Simulation summary

bare CoSi2(111), ending in a Si-Co-Si trilayer, S atom (bonded to 2 H, and to Co of the surface) of intact adsorbed H2S, coverage 0.91 per nm² by r²SCAN+rVV10 (remark: at best metastable, as a reacted form is lower) => length of the S–H bond 1.36 Å, S–Co bond length to the surface 2.24 Å, height h above the top non-H atom of the adsorbate-free slab 1.9 Å
bare Si(100) in the p(2×2) buckled-dimer reconstruction, S atom (in SH; bonded to H, and to Si of the surface) of reacted H2S (split into SH (on Si) and H (on Si)), coverage 0.85 × 10¹⁴ cm⁻² by r²SCAN+rVV10 (remark: other products may be lower) => length of the S–H bond 1.35 Å, S–Si bond length to the surface 2.16 Å, height h above the top non-H atom of the adsorbate-free slab 1.8 Å